Computed values

Task: estimate the r2SCAN+rVV10 result for a substrate-free Hf₀.₅Zr₀.₅O₂ film 7 cation layers thick, cut parallel to the (110) plane of the monoclinic P21/c crystal (Hf and Zr ordered on alternating planes, unpassivated) (remark: not checked against measurements).
Answer: mean bond length in cation layer 1 (counted from the face with the higher vacuum level) 2.039 Å, mean bond length in cation layer 2 (counted from the face with the higher vacuum level) 2.146 Å, mean bond length in cation layer 3 (counted from the face with the higher vacuum level) 2.133 Å, mean bond length in cation layer 4 (counted from the face with the higher vacuum level) 2.133 Å, mean bond length in cation layer 5 (counted from the face with the higher vacuum level) 2.127 Å and mean bond length in cation layer 6 (counted from the face with the higher vacuum level) 2.130 Å

Q: What does r2SCAN+rVV10 give for a substrate-free HfO₂ film with a thickness of 5 cation layers, cut parallel to the (111) plane of the polar Pca21 crystal ([001] polar axis, 1×2 in-plane cell, 3 F⁻ per 90 Å² cell added to the positive side, each paired with one F replacing O on the negative side) (remark: not checked against measurements)?
A: The mean bond length in cation layer 1 (counted from the polarization's positive face) is 2.113 Å, the mean bond length in cation layer 2 (counted from the polarization's positive face) is 2.151 Å, the mean bond length in cation layer 3 (counted from the polarization's positive face) is 2.132 Å, the mean bond length in cation layer 4 (counted from the polarization's positive face) is 2.129 Å and the mean bond length in cation layer 5 (counted from the polarization's positive face) is 2.103 Å.

Q: What does r2SCAN+rVV10 give for a free-standing ZrO₂ slab (parent phase: tetragonal P42/nmc, orientation: (001), cation layers: 2) (indexed using lattice constants 3.6 × 3.6 × 5.2 Å, uncoated, variable-cell relaxation in plane, as-cut area basis) (remark: not checked against measurements)?
A: The mean bond length in cation layer 1 (counted from the surface, mean of both faces) is 2.057 Å.